Computed values

When the reaction [C4H9O3P]H* + HfCl4 → [C4H9O3P]HfCl3* + HCl at a full inhibitor layer of butylphosphonic acid (bound by BuPO3H2 + H* → PC4H10O3* + H2; 5.1 per nm²), less one molecule per cell, on dimerized Si(100)-(2×1) surface saturated with one H atom per dimer atom (A = 1.18 nm², P = 10 Pa) is calculated with transition-state theory on rev-vdW-DF2//r²SCAN+rVV10 (remark: not checked against measurements; from a constrained structure, not a true saddle; the products lie above the transition state; with estimated vibrations), the Arrhenius parameter E$_a$ for the rate constant from the adsorbed state at 250 °C is 1.05 eV, the log10 of the rate constant from the adsorbed state in s⁻¹ at 250 °C is 3.0 and the base-10 logarithm of the reactive sticking coefficient, 250 °C is -7.6.

When the reaction [C6H4N3]* + RuO4 → [C6H4N3]O2RuO2* at a full inhibitor layer of benzotriazole (bound by benzotriazole + OH* → C6H4N3* + H2O; 2.1 per nm²), less one molecule per cell, on a-SiO$_2$ with an OH site density of 4.1 sites/nm² (A = 1.45 nm², P = 10 Pa) is calculated with transition-state theory on optB88-vdW//r²SCAN+rVV10 (remark: not checked against measurements; a higher saddle may lie on the way; an unconfirmed saddle; one patch of a glass that a learned potential made; the reference layer relaxed to a lower form; the slab has a lower form; with estimated vibrations), the Arrhenius parameter E$_a$ for the rate constant from the adsorbed state at 250 °C is 0.76 eV, the log10 of the rate constant from the adsorbed state in s⁻¹ at 250 °C is 4.6, the log10 of the rate constant of the reverse reaction in s⁻¹ at 250 °C is 4.2 and the log10 of forward reaction events per site per second at 250 °C, disregarding the reverse reaction is -2.1.